DFT results

NiMgBaF$_{6}$ in No. 163, (10$\bar{1}$0) face, terminated by a half layer of Ba$_{2}$F$_{4}$ over MgNi by r2SCAN+U -> surface relaxation Δz of the outer Ba atoms (relative to the slab center, outward positive) -0.39 Å
BaMg$_{2}$P$_{2}$O$_{8}$ in No. 148, (01$\bar{1}$5) face, terminated by O over O by DFT-r2SCAN -> surface relaxation Δz of the outer O atoms (relative to the slab center, outward positive) 0.05 Å
Co$_{4}$Y$_{3}$B$_{4}$N$_{3}$ in No. 139, (001) face, terminated by N over Y by DFT-r2SCAN -> surface relaxation Δz of the outer N atoms (relative to the slab center, outward positive) 0.00 Å
AlAuCa in No. 62, (100) face, terminated by Ca over Al by DFT-r2SCAN -> surface relaxation Δz of the outer Ca atoms (relative to the slab center, outward positive) -0.18 Å
vanadyl trifluoride in No. 14, (001) face, terminated by F over O by r2SCAN+rVV10 -> surface relaxation Δz of the outer F atoms (relative to the slab center, outward positive) 0.58 Å
SnBa$_{2}$ in No. 62, (001) face, terminated by Ba over Sn by DFT-r2SCAN -> surface relaxation Δz of the outer Ba atoms (relative to the slab center, outward positive) -0.12 Å
anti-Ruddlesden-Popper Na$_{4}$OI$_{2}$, (210) face, terminated by Na$_{4}$OI$_{2}$ over Na$_{4}$OI$_{2}$ by DFT-r2SCAN -> surface relaxation Δz of the outer O atoms (relative to the slab center, outward positive) -0.23 Å, surface relaxation Δz of the outer I atoms (relative to the slab center, outward positive) 0.04 Å
NbS$_{2}$F$_{2}$ in No. 2, (10$\bar{2}$) face, terminated by a half layer of S over a half layer of S and F by r2SCAN+rVV10 -> surface relaxation Δz of the outer S atoms (relative to the slab center, outward positive) -0.06 Å
DySBr in No. 59, (001) face, terminated by Br over Dy by r2SCAN+rVV10 -> surface relaxation Δz of the outer Br atoms (relative to the slab center, outward positive) 0.02 Å
TaLiO$_{2}$ in No. 194, (10$\bar{1}$0) face, terminated by Ta (out of TaO$_{2}$) over 2 O (out of TaO$_{2}$) and 2 Li by DFT-r2SCAN -> surface relaxation Δz of the outer Ta atoms (relative to the slab center, outward positive) -0.08 Å
Mn$_{3}$Cd$_{2}$O$_{8}$ in No. 12, (100) face, terminated by Cd over 4 O by r2SCAN+U -> surface relaxation Δz of the outer Cd atoms (relative to the slab center, outward positive) -0.52 Å
scheelite-type silver pertechnetate, (101) face, terminated by Ag over O by DFT-r2SCAN -> surface relaxation Δz of the outer Ag atoms (relative to the slab center, outward positive) -0.34 Å
Ag2SnSe2S in Cmc21, (100) surface, ending in Se over Ag by r2SCAN+rVV10 -> surface relaxation Δz of the outer Se atoms (relative to the slab center, outward positive) 0.03 Å
CaPtSi in P213, (100) surface, ending in Pt over Ca by DFT-r2SCAN -> surface relaxation Δz of the outer Pt atoms (relative to the slab center, outward positive) -0.97 Å
Ge$_{3}$O$_{4}$ in No. 55, (110) face, terminated by Ge over O by DFT-r2SCAN -> surface relaxation Δz of the outer Ge atoms (relative to the slab center, outward positive) -0.77 Å
ZnAu$_{4}$Hf in No. 12, (20$\bar{1}$) face, terminated by a half layer of Au$_{2}$Zn over Au by DFT-r2SCAN -> surface relaxation Δz of the outer Zn atoms (relative to the slab center, outward positive) -0.43 Å, surface relaxation Δz of the outer Au atoms (relative to the slab center, outward positive) -0.18 Å
VHfO$_{4}$ in No. 12, (001) face, terminated by O over O and HfV by r2SCAN+U -> surface relaxation Δz of the outer O atoms (relative to the slab center, outward positive) 0.05 Å
calciotantite (Ta$_{4}$CaO$_{11}$), (11$\bar{2}$0) face, terminated by 2 O over a half layer of O, 2 Ta, 2 O, Ta and 2 O by DFT-r2SCAN -> surface relaxation Δz of the outer O atoms (relative to the slab center, outward positive) -0.06 Å
distrontium rhodate in No. 142, (101) face, terminated by O over SrO and Rh by DFT-r2SCAN -> surface relaxation Δz of the outer O atoms (relative to the slab center, outward positive) 0.03 Å
GaAuCu$_{2}$Te$_{4}$ in No. 121, (101) face, terminated by a half layer of Au over Te by r2SCAN+rVV10 -> surface relaxation Δz of the outer Au atoms (relative to the slab center, outward positive) -0.96 Å
6H-zinc(II) selenide, (11$\bar{2}$0) face, terminated by ZnSe over ZnSe by DFT-r2SCAN -> surface relaxation Δz of the outer Zn atoms (relative to the slab center, outward positive) -0.49 Å, surface relaxation Δz of the outer Se atoms (relative to the slab center, outward positive) 0.15 Å
PtP$_{2}$O$_{6}$F$_{2}$ in No. 147, (10$\bar{1}$3) face, terminated by F over a half layer of O, P (out of PtP$_{2}$), a half layer of O, F, O, a half layer of O, PtP (out of PtP$_{2}$), a half layer of O, F, O, O and 2 O by r2SCAN+rVV10 -> surface relaxation Δz of the outer F atoms (relative to the slab center, outward positive) -0.79 Å
Sc$_{2}$Ba$_{3}$O$_{7}$ in No. 139, (103) face, terminated by a half layer of Ba over O by DFT-r2SCAN -> surface relaxation Δz of the outer Ba atoms (relative to the slab center, outward positive) -0.25 Å
VSiO$_{3}$ in No. 15, (010) face, terminated by VO$_{2}$ over VSi$_{2}$O$_{2}$ by r2SCAN+U -> surface relaxation Δz of the outer V atoms (relative to the slab center, outward positive) -0.17 Å, surface relaxation Δz of the outer O atoms (relative to the slab center, outward positive) -0.02 Å